Computed values

Compound; System; Functional; Remark; Result
oxygen vacancy (V_O) in the vicinity of the HfSiO4/Si(001) interface; in amorphous HfSiO4, 0.4 Å from interface 1 (HfSiO4 on the top Si(001) surface), site bonded to 1 Hf and 1 Si; HSE06; "one site in one model; one charge is only metastable; a lower structure may be missing; this method missed its lab check; includes rebonding"; "ε_vert(+2→+1) − EV(Si) 0.82 eV; structural relaxation energy after vertical charging, q = +2 to q = +1 0.85 eV; ΔQ between the relaxed geometries of charge states +2 and +1 9.2 amu^½ Å"
near-interface dangling-bond defect on a Si atom bonded to three O atoms, in SiO2 on (001) silicon (model 4); 3.8 angstroms inside the SiO2 (amorphous) from interface 1; HSE06; "one site in one model; one charge is only metastable; this method missed its lab check"; "ε_vert(-1→0) − EV(Si) 0.76 eV; structural relaxation energy after vertical charging, q = -1 to q = 0 1.33 eV; ΔQ between the relaxed geometries of charge states 0 and -1 2.5 amu^½ Å"
H interstitial close to the Si(001)/Si4O5N2 interface; Δz = 8.2 Å into Si from interface 2, 2 Si bonded in the +1 state, 1 Si in the -1 state; HSE06; "one site in one model; a metastable level; this method missed its lab check"; "ε_vert(+1→0) − EV(Si) 0.99 eV; structural relaxation energy after vertical charging, q = +1 to q = 0 0.08 eV; ε_vert(0→+1) − EV(Si) 0.83 eV; structural relaxation energy after vertical charging, q = 0 to q = +1 0.08 eV; ΔQ between the relaxed geometries of charge states +1 and 0 1.0 amu^½ Å"